First-principles data

GGA-PBE predicts that Li5NCl2 (P2/m) has a lattice parameter a of 6.738 Å, a b of 3.649 Å, a c of 9.212 Å, a theoretical density of 1.761 g cm⁻³, an average nearest-neighbor distance of 2.170 Å and a lattice angle β of the conventional cell of 95.09 degrees.